Simulation summary

Q: What does RPBE on r2SCAN geometries give for the recoil ejection of Hf from the surface of monoclinic HfO₂(001), bare and reconstructed (kick 50° from the outward normal at a random open azimuth to the Hf atom with 5 Hf-O bonds to the surface, 0.92 Å below the highest atom, 1.06 nm² cell at 0 K) (remark: not checked against measurements)?
A: The single-point removal energy of neutral Hf with no geometry optimization is 21.19 eV.

Q: What does PBEsol on r2SCAN geometries give for the recoil ejection of SiF from the surface of Si(110), with one H on each top Si atom, then modified (H replaced by F: 0.8 per nm²) (kick along the outward normal to the group SiF as a whole, which has 3 Si-Si bonds to the surface and whose Si lies 1.31 Å below the highest atom, 1.25 nm² cell at 0 K) (remark: the same calculation in r2SCAN missed its lab check on differences between elements' cohesive energies)?
A: The rigid separation energy of neutral SiF from the surface (no atoms relaxed) is 6.57 eV.